compound & case & method & remark & Cr–As bond-stretching force constant (4 nearest As neighbours) [eV/Å²] \\
\hline
gallium arsenide & Cr_Ga center, neutral charge state, spin magnetic moment 3 μB & hybrid DFT (HSE06) & rough, as its electronic state depends on the k-points; rough, as an atom is too loosely held to be harmonic & 6.0 \\